Computed values

[HSE06//r²SCAN+rVV10] pristine monoclinic HfO₂(-111) slab after swapping 6.9 O atoms per nm² for 2 Br atoms each, reaction O(surface) + 2 HBr(g) → 2 Br(surface) + H2O(g), 1.31 nm² cell (remark: not checked against measurements; a rebuilt layer, which a real surface needn't reach): mean ΔE_rxn from zero up to this coverage = -0.44 eV, mean energy of reaction for raising the coverage from 5.3 per nm² to this value = 0.33 eV